DFT results

ordered PbS0.25Te0.25Se0.5 (P4/mmm) / SCAN (remark: doubtful: it includes the strain energy of another functional's geometry) / alloy formation enthalpy from the P4/mmm parent compounds Pb4STe3 and Pb4SSe3: 9.870 meV per atom